Simulation summary

- amorphous indium gallium oxide with an atomic In:Ga ratio of 1:2, Ga atom (bonded to 5 O; 2.36 Å from the defect) at interstitial H (charge -1; as a hydroxyl; nearest metals Ga at 2.4 Å, Ga at 2.6 Å, In at 2.6 Å, Ga at 2.7 Å and In at 3.0 Å): LAK on r2SCAN geometries (remark: such values missed their lab check; a learned potential made the glass; metals trap two of the electrons, and in HSE06 such forms are almost never as stable as charge +1) C_Q(⁷¹Ga) 10.9 MHz
- (110) surface of silicon with every outermost atom terminated by a single hydrogen atom, etch step (*Si)(*SiH)2Si(OCH3) + H2O(g) → (*Si)(*SiH)Si(OCH3)(OH) + *SiH2 (H2O breaking the Si-Si chain bond), cell area 1.25 nm²: RPBE//r2SCAN+rVV10 (remark: not checked against measurements) E_ads of the reactant (negative if bound) 0.08 eV, reaction energy ΔE_r (product relative to isolated reactants) 1.07 eV, energy of reaction from isolated reactants to product at the most favorable site sampled 1.00 eV
- polar orthorhombic (Pca21) Hf0.5Zr0.5O2 with La on 12.5% of the cation sites and W on 6.25% of the cation sites, stress-free, one quasi-random Hf13Zr13La4W2O64 cell, uniform polarization reversal through the tetragonal structure: r2SCAN+rVV10 (remark: this method missed its lab check; real films switch at far lower fields) ideal coercive field from the steepest point of the switching energy profile, forward 6.7 MV/cm, theoretical intrinsic coercivity from the steepest slope of the polarization-reversal path, backward 6.4 MV/cm
- amorphous Al2SiO5, reaction Al-O + H2 → Al-H + H-O of one molecule with one Al-O bond, at one 1.74 Å bond picked as typical, with the attacked Al bonded to 4 O, and the leaving O to 3 Al at angles of 100° and 129° to the bond: r2SCAN+rVV10 (remark: not checked against measurements; a learned potential made the glass; the search is unsure in glasses with a metal) energy of the pre-reaction complex relative to the gas-phase molecule and the bare glass 1.09 eV
- W in #223, lithium impurity atoms dissolved: RPBE on r2SCAN geometries (remark: the same calculation in r2SCAN missed its lab check on differences between solutes) equilibrium activation energy for diffusion by the vacancy mechanism, relative to its most stable site 5.76 eV
- α-Al2O3, Mo_i center, N↑ − N↓ equivalent to 1 μB at q = +1 and 0 μB at q = 0: HISS (remark: such values missed their lab check) reorganization energy in charge state +1, from the optimized geometry of charge state 0 1.16 eV, Huang–Rhys factor on the q = +1 potential energy surface, starting from the q = 0 structure 13, effective vibrational quantum ħΩ at charge +1 along the generalized coordinate Q between charge states +1 and 0 81 meV, reorganization energy in charge state 0, from the optimized geometry of charge state +1 1.15 eV, Huang–Rhys factor on the q = 0 potential energy surface, starting from the q = +1 structure 13, effective vibrational quantum ħΩ at charge 0 along the generalized coordinate Q between charge states +1 and 0 80 meV
- α-cristobalite SiO2(101) surface with 4.9 single silanol groups per nm², band of the O-H stretch of weakly hydrogen-bonded OH bonded to Si (the higher in wavenumber of 2 such; 2 modes per cell) at the reacting site before the step O-H* + SiH2I2 → O-SiH2I* + HI, 1.6 nm² surface cell: DFT-PBEsol (remark: not checked against measurements) infrared intensity per cell for polarization perpendicular to the surface 3.4 km/mol
- polar orthorhombic HfO2 in #29, nearest-neighbor N_O–C_O pair, charge 0, spin 1/2, on the O site with 4 Hf at a mean 2.18 Å and the O site with 4 Hf at a mean 2.18 Å, about C1 symmetry, nucleus: N with 1 C at 1.45 Å and 4 Hf at 2.13 to 2.53 Å, part of the defect, 1.45 Å from the atom with the most spin: DD-PBE0 on HSE06 geometries (remark: the electron may be partly the host's own; the sign means little, as η is near 1) ¹⁴N nuclear quadrupole coupling constant -2.72 MHz
- adlayer of acac on Al/Cu-terminated θ-CuAl2(101), 1.88 nm² cell, acac: acetylacetonate: rev-vdW-DF2 (remark: not checked against measurements) Ē_f per adsorbate (θ = 0.5 nm⁻², zero of energy: CH4(g), H2O(g), H2(g)) 3.35 eV, Ē_f per adsorbate (θ = 1.1 nm⁻², zero of energy: CH4(g), H2O(g), H2(g)) 3.37 eV, Ē_f per adsorbate (θ = 1.6 nm⁻², zero of energy: CH4(g), H2O(g), H2(g)) 3.40 eV, Ē_f per adsorbate (θ = 2.1 nm⁻², zero of energy: CH4(g), H2O(g), H2(g)) 3.44 eV, Ē_f per adsorbate (θ = 3.2 nm⁻², zero of energy: CH4(g), H2O(g), H2(g)) 3.63 eV
- the reaction AlCpI* → Al(Cp)* + I* on Al-terminated NiAl(100): harmonic transition-state theory on r2SCAN+rVV10//rev-vdW-DF2 (remark: the same calculation in rev-vdW-DF2 missed its lab check on barriers; an adsorbate's ring lies on the surface, and has nearly left its metal) log10(k_f/s⁻¹) at 200 °C 10.7, log10(k_f/s⁻¹) at 300 °C 11.0, log10(k_f/s⁻¹) at 400 °C 11.3, common logarithm of the rate constant of the back reaction in s⁻¹ per site, at 300 °C and unit coverages 8.7
- substitutional Hf on the Ru site in amorphous Ru50Ti50, mean value over the sites sampled: PBEsol on r2SCAN geometries (remark: not checked against measurements; a learned potential made the glass; some hops end in hardly any well; only 2 sites gave a value; sites were chosen for an easy hop of the host's atom) E_m into a neighbouring V_Ru 0.30 eV
- beta-Ga2O3, nearest-neighbor H_i–Be_Ga pair, charge +1, spin 1/2, on the Ga site with 4 O at a mean 1.84 Å, about C1 symmetry, nucleus: Ga with 4 O at 1.81 to 1.93 Å, 1.93 Å from the atom with the most spin: PBEsol on HSE06 geometries (remark: the isotropic part lacks core polarization) Fermi contact term for ⁶⁹Ga -57.7 MHz, axial hyperfine coupling constant b of ⁶⁹Ga (with A∥ = a + 2b) -1.21 MHz